Calculated properties

crystal	case	theory	remark	log10 of the pseudo-first-order Eyring rate constant per bond in s⁻¹ at 80 °C and 1 mol/L preassociated etchant
reaction of HBr with GaCl2(H2O)–SbH2 (model compound for GaSb) that cleaves the Ga–Sb linkage in aqueous solution	microsolvated by 3 additional H2O, c(preassociated etchant) = 1 mol/L, entering ligand first adds to the metal center	ωB97M-V/C-PCM//B3LYP-D4	this method missed its lab check; the change with temperature is unreliable; the metal has fewer neighbors than in many solids, so may react far more easily than its film; the metal may hold too few waters; ωB97M-V's barriers on metals are below measured ones	0.2